Computed values

compound & system & theory & WF [eV] \\
\hline
NiFe & (001) surface slab, film thickness ~8 Å, {311}-oriented with respect to the parent cubic axes, Mn in place of the outermost Fe & GGA-PBEsol & 4.08 \\